Computed values

Q: What does transition-state theory on r2SCAN+rVV10 give for a single W atom adsorbed on Cu(110) at a biaxial strain of −1.5% (remark: not checked against measurements; the adatom is metastable, as it's lower once it enters or rearranges the surface; the adatom is partly embedded, or the surface buckles under it; the prefactor is assumed, and may be tenfold off; only a scale, as the barrier is under 3 kT)?
A: The per-path rate constant for adatom exchange with a surface atom at 25 °C is 4.7e+12 s⁻¹, the per-path rate constant for adatom exchange with a surface atom at 100 °C is 4.9e+12 s⁻¹, the per-path rate constant for adatom exchange with a surface atom at 250 °C is 5.2e+12 s⁻¹ and the per-path rate constant for adatom exchange with a surface atom at 400 °C is 5.4e+12 s⁻¹.